H-terminated Si(100)-(2×1) with one H per dimer atom, reaction Si-H* + MoCl5 → Si-Cl* + MoHCl4 (ligand's swap with surface hydrogen), slab model with a 1.18 nm² lateral cell
functional: rev-vdW-DF2//r2SCAN+rVV10
remark: not checked against measurements
adsorption energy before reaction (negative if bound): -0.72 eV
reaction energy (from the separated reactants to the separated products): -0.14 eV
reaction energy (from the separated reactants to the adsorbed products, before desorption): -0.53 eV
desorption energy of the gaseous product: 0.39 eV